First-principles data

r²SCAN gives rhombohedral OsCdBr6 (space group R-3, No. 148) a unit cell dimension a of 6.520 angstrom, a unit-cell parameter c of 17.61 angstrom, a mass density of 6.010 g/cm³ and an avg. NN distance rNN of 2.524 angstrom.

GGA-PBEsol predicts that trigonal Zr3Si5C8 (space group P3m1, No. 156) has a theoretical E_gap of 0.00 eV.

GGA-PBEsol predicts that trigonal Ag3Pt4Ir (space group P3m1, No. 156) (+1.5% (0001) biaxial strain) has an atomic volume of 15.7 Å^3/atom.

r²SCAN predicts that cubic InAgIrMg (space group P-43m, No. 215) has a mass density of 10.67 g/cm³, an avg. NN distance rNN of 2.758 angstrom and a unit cell dimension a of 6.490 angstrom.

AM05 gives trigonal AlAgS2 (space group P3m1, No. 156) (uniaxially strained by +1% along [11-20], zero transverse strain) a strain energy Es of 0.666 meV per atom and a uniaxial normal stress (compression negative) of 1.263 GPa.

r²SCAN gives Cr7Ge (space group Pm-3) (+2% biaxial strain in the (111) plane, other dimensions held) a maximum first-shell bond length around chromium of 2.830 angstrom.

v2-sregTM gives trigonal AlIn2As3 (space group P-3m1, No. 164) (remark: doubtful) an electronic DOS in a window of about ±0.2 eV centered on the Fermi energy of 0.460 states/eV per atom.

GGA-PBEsol gives rhombohedral NiV2TiSi2 (space group R-3m, No. 166) (-4.5% biaxial strain parallel to (0001), zero out-of-plane strain) a strain energy Es of 62.10 meV per atom and a ⟨σ∥⟩ (tension positive) of -15.32 GPa.